## monoclinic Ga(NO2)(NO3)4 (C2)
r2SCAN+rVV10 results
number of electrons in occupied 4s states per Ga atom: 0.6
VBM-referenced center of mass of the occupied Ga 4s partial DOS: -7.74 eV
number of electrons in occupied 4p states per Ga atom: 0.9
VBM-referenced center of mass of the occupied Ga 4p partial DOS: -6.63 eV
number of electrons in occupied 2p states per N atom: 1.9
VBM-referenced center of mass of the occupied N 2p partial DOS: -8.40 eV

## orthorhombic La3SiN4F (Pnma)
r2SCAN results
number of electrons in occupied 2p states per N atom: 4.1
VBM-referenced center of mass of the occupied N 2p partial DOS: -1.86 eV
number of electrons in occupied 2p states per F atom: 5.5
VBM-referenced center of mass of the occupied F 2p partial DOS: -6.07 eV

## hexagonal Y3O (P6322)
r2SCAN results
number of electrons in occupied 4d states per Y atom: 1.9
yttrium 4d band centre (filled states only, Fermi level at zero): -1.55 eV
number of electrons in occupied 2p states per O atom: 4.9
oxygen 2p band centre (filled states only, Fermi level at zero): -5.79 eV

## monoclinic SrY2PtO6 (P21/c)
r2SCAN results
number of electrons in occupied 4d states per Y atom: 1.2
VBM-referenced center of mass of the occupied Y 4d partial DOS: -3.36 eV
number of electrons in occupied 5d states per Pt atom: 7.6
VBM-referenced center of mass of the occupied Pt 5d partial DOS: -3.40 eV
number of electrons in occupied 2p states per O atom: 5.0
VBM-referenced center of mass of the occupied O 2p partial DOS: -2.89 eV

## monoclinic Eu2Cr2O7 (C2/m)
r2SCAN+U results
number of electrons in occupied 5d states per Eu atom: 1.0
europium 5d band centre (filled states only, Fermi level at zero): -4.45 eV
number of electrons in occupied 4f states per Eu atom: 6.4
europium 4f band centre (filled states only, Fermi level at zero): -0.79 eV
number of electrons in occupied 3d states per Cr atom: 3.9
chromium 3d band centre (filled states only, Fermi level at zero): -4.45 eV

## monoclinic Co5Rh (C2/m)
r2SCAN results
number of electrons in occupied 3d states per Co atom: 7.7
cobalt 3d band centre (filled states only, Fermi level at zero): -3.29 eV
number of electrons in occupied 4d states per Rh atom: 8.4
rhodium 4d band centre (filled states only, Fermi level at zero): -3.26 eV

## SrMg2Si2 (P21/m)
r2SCAN results
number of electrons in occupied 3p states per Si atom: 4.0
silicon 3p band centre (filled states only, Fermi level at zero): -2.34 eV

## Pb4Eu3BiO14 (R-3m)
r2SCAN results
number of electrons in occupied 6s states per Pb atom: 0.9
VBM-referenced center of mass of the occupied Pb 6s partial DOS: -7.19 eV
number of electrons in occupied 6p states per Pb atom: 0.9
VBM-referenced center of mass of the occupied Pb 6p partial DOS: -3.65 eV
number of electrons in occupied 5d states per Eu atom: 1.0
VBM-referenced center of mass of the occupied Eu 5d partial DOS: -2.77 eV

## tetragonal ScCu4Zn4 (I4/mmm)
r2SCAN results
number of electrons in occupied 3d states per Sc atom: 2.2
scandium 3d band centre (filled states only, Fermi level at zero): -2.09 eV
number of electrons in occupied 3d states per Cu atom: 9.8
copper 3d band centre (filled states only, Fermi level at zero): -3.30 eV
number of electrons in occupied 3d states per Zn atom: 10
zinc 3d band centre (filled states only, Fermi level at zero): -7.65 eV

## monoclinic Eu(SO4)Cl (P21/c)
r2SCAN results
number of electrons in occupied 5d states per Eu atom: 1.1
europium 5d band centre (filled states only, Fermi level at zero): -3.88 eV
number of electrons in occupied 4f states per Eu atom: 6.3
europium 4f band centre (filled states only, Fermi level at zero): -1.23 eV
number of electrons in occupied 3p states per S atom: 1.2
sulfur 3p band centre (filled states only, Fermi level at zero): -6.78 eV

## orthorhombic perovskite NaCoF3
r2SCAN+U results
number of electrons in occupied 3d states per Co atom: 7.1
VBM-referenced center of mass of the occupied Co 3d partial DOS: -2.23 eV
number of electrons in occupied 2p states per F atom: 5.8
VBM-referenced center of mass of the occupied F 2p partial DOS: -3.96 eV

## tetragonal Fe2NbGa (P4/mmm)
r2SCAN results
number of electrons in occupied 4p states per Ga atom: 2.6
gallium 4p band centre (filled states only, Fermi level at zero): -3.52 eV

## Ra2TeF2 (I4/mmm)
r2SCAN+rVV10 results
number of electrons in occupied 5s states per Te atom: 1.9
VBM-referenced center of mass of the occupied Te 5s partial DOS: -9.18 eV
number of electrons in occupied 5p states per Te atom: 5.4
VBM-referenced center of mass of the occupied Te 5p partial DOS: -0.90 eV
number of electrons in occupied 2p states per F atom: 5.8
VBM-referenced center of mass of the occupied F 2p partial DOS: -4.94 eV

## tetragonal Y5Pd2In (I4/mcm)
r2SCAN results
number of electrons in occupied 4d states per Y atom: 1.9
yttrium 4d band centre (filled states only, Fermi level at zero): -1.71 eV
number of electrons in occupied 4d states per Pd atom: 9.3
palladium 4d band centre (filled states only, Fermi level at zero): -3.59 eV
number of electrons in occupied 5s states per In atom: 1.2
indium 5s band centre (filled states only, Fermi level at zero): -5.72 eV

## orthorhombic Zr2CoAu (Amm2)
r2SCAN results
number of electrons in occupied 4d states per Zr atom: 3.1
zirconium 4d band centre (filled states only, Fermi level at zero): -2.12 eV
number of electrons in occupied 3d states per Co atom: 7.8
cobalt 3d band centre (filled states only, Fermi level at zero): -2.01 eV
number of electrons in occupied 5d states per Au atom: 9.4
gold 5d band centre (filled states only, Fermi level at zero): -5.89 eV

## orthorhombic Sb2TeSe2 (Pnma)
r2SCAN+rVV10 results
number of electrons in occupied 5s states per Sb atom: 1.9
VBM-referenced center of mass of the occupied Sb 5s partial DOS: -9.01 eV
number of electrons in occupied 5p states per Sb atom: 2.6
number of electrons in occupied 5s states per Te atom: 1.9
VBM-referenced center of mass of the occupied Te 5s partial DOS: -10.94 eV
number of electrons in occupied 5p states per Te atom: 4.2

## orthorhombic Sc3Rh3Ga8 (Immm)
r2SCAN results
number of electrons in occupied 4p states per Ga atom: 2.3
gallium 4p band centre (filled states only, Fermi level at zero): -3.52 eV

## monoclinic C6H6BrNO (P21/c)
r2SCAN+rVV10 results
number of electrons in occupied 2p states per C atom: 2.8
VBM-referenced center of mass of the occupied C 2p partial DOS: -5.13 eV
number of electrons in occupied 1s states per H atom: 0.7
VBM-referenced center of mass of the occupied H 1s partial DOS: -5.54 eV
number of electrons in occupied 2p states per O atom: 4.6
VBM-referenced center of mass of the occupied O 2p partial DOS: -2.32 eV

## BaLaAlO4 (P21/m)
r2SCAN results
number of electrons in occupied 5p states per Ba atom: 5.9
VBM-referenced center of mass of the occupied Ba 5p partial DOS: -10.70 eV
number of electrons in occupied 5d states per La atom: 1.2
VBM-referenced center of mass of the occupied La 5d partial DOS: -1.99 eV
number of electrons in occupied 4f states per La atom: 0.2
VBM-referenced center of mass of the occupied La 4f partial DOS: -1.22 eV

## monoclinic Ga2SeS2 (Cc)
r2SCAN results
number of electrons in occupied 4s states per Ga atom: 1.0
VBM-referenced center of mass of the occupied Ga 4s partial DOS: -7.44 eV
number of electrons in occupied 4p states per Ga atom: 1.7
number of electrons in occupied 4p states per Se atom: 4.4
VBM-referenced center of mass of the occupied Se 4p partial DOS: -2.61 eV
number of electrons in occupied 3p states per S atom: 4.6

## monoclinic Na2CeSbTe4 (P2/m)
r2SCAN+rVV10 results
number of electrons in occupied 5s states per Te atom: 1.8
VBM-referenced center of mass of the occupied Te 5s partial DOS: -10.89 eV
number of electrons in occupied 5p states per Te atom: 4.7
VBM-referenced center of mass of the occupied Te 5p partial DOS: -2.32 eV

## hexagonal Ba2In6Ga3 (P-62m)
r2SCAN results
number of electrons in occupied 5p states per Ba atom: 5.9
barium 5p band centre (filled states only, Fermi level at zero): -14.22 eV
number of electrons in occupied 5s states per In atom: 1.2
indium 5s band centre (filled states only, Fermi level at zero): -5.63 eV
number of electrons in occupied 5p states per In atom: 2.0
indium 5p band centre (filled states only, Fermi level at zero): -3.33 eV

## eta-Ti3N2 (R-3m)
r2SCAN results
number of electrons in occupied 3d states per Ti atom: 2.6
titanium 3d band centre (filled states only, Fermi level at zero): -2.63 eV
number of electrons in occupied 2p states per N atom: 4.2
nitrogen 2p band centre (filled states only, Fermi level at zero): -5.44 eV

## cubic Cu3ZnCo4O12 (Im-3)
r2SCAN+U results
number of electrons in occupied 2p states per O atom: 5.0
oxygen 2p band centre (filled states only, Fermi level at zero): -3.61 eV

## rhombohedral Sb2Se3 (diantimony triselenide) (R-3c)
r2SCAN+rVV10 results
number of electrons in occupied 5s states per Sb atom: 1.9
VBM-referenced center of mass of the occupied Sb 5s partial DOS: -9.06 eV
number of electrons in occupied 5p states per Sb atom: 2.4
number of electrons in occupied 4p states per Se atom: 4.5
VBM-referenced center of mass of the occupied Se 4p partial DOS: -3.21 eV

## hexagonal Gd3Au7Sn3 (P63/m)
r2SCAN results
number of electrons in occupied 5s states per Sn atom: 1.5
tin 5s band centre (filled states only, Fermi level at zero): -7.58 eV
number of electrons in occupied 5p states per Sn atom: 3.0
tin 5p band centre (filled states only, Fermi level at zero): -3.15 eV

## triclinic C28H28Br2Cd2N4O10 (P-1)
r2SCAN+rVV10 results
number of electrons in occupied 2p states per N atom: 3.5
VBM-referenced center of mass of the occupied N 2p partial DOS: -4.80 eV
number of electrons in occupied 1s states per H atom: 0.6
VBM-referenced center of mass of the occupied H 1s partial DOS: -5.63 eV
number of electrons in occupied 4d states per Cd atom: 10
VBM-referenced center of mass of the occupied Cd 4d partial DOS: -6.47 eV

## tetragonal SmCuP2 (I4/mmm)
r2SCAN results
number of electrons in occupied 5d states per Sm atom: 2.2
number of electrons in occupied 3d states per Cu atom: 9.7
copper 3d band centre (filled states only, Fermi level at zero): -3.29 eV
number of electrons in occupied 3p states per P atom: 3.7
phosphorus 3p band centre (filled states only, Fermi level at zero): -3.30 eV

## Ba19In9N9 (C2/m)
r2SCAN+rVV10 results
number of electrons in occupied 5p states per Ba atom: 5.9
barium 5p band centre (filled states only, Fermi level at zero): -13.04 eV
number of electrons in occupied 5s states per In atom: 1.4
indium 5s band centre (filled states only, Fermi level at zero): -4.64 eV
number of electrons in occupied 5p states per In atom: 2.3
indium 5p band centre (filled states only, Fermi level at zero): -1.40 eV

## orthorhombic Y2IrAuAl4 (Amm2)
r2SCAN results
number of electrons in occupied 4d states per Y atom: 2.1
yttrium 4d band centre (filled states only, Fermi level at zero): -2.38 eV
number of electrons in occupied 5d states per Ir atom: 8.2
iridium 5d band centre (filled states only, Fermi level at zero): -2.92 eV
number of electrons in occupied 5d states per Au atom: 9.5
gold 5d band centre (filled states only, Fermi level at zero): -5.95 eV

## monoclinic Co(AsF3)2(AsF6)2 (P21/c)
r2SCAN+U+rVV10 results
number of electrons in occupied 3d states per Co atom: 7.1
VBM-referenced center of mass of the occupied Co 3d partial DOS: -1.96 eV
number of electrons in occupied 4s states per As atom: 1.1
VBM-referenced center of mass of the occupied As 4s partial DOS: -7.27 eV
number of electrons in occupied 4p states per As atom: 1.1
VBM-referenced center of mass of the occupied As 4p partial DOS: -4.75 eV

## Rb2RuTe3O12 (R-3m)
r2SCAN results
number of electrons in occupied 5p states per Te atom: 1.2
VBM-referenced center of mass of the occupied Te 5p partial DOS: -7.15 eV
number of electrons in occupied 2p states per O atom: 4.9
VBM-referenced center of mass of the occupied O 2p partial DOS: -3.87 eV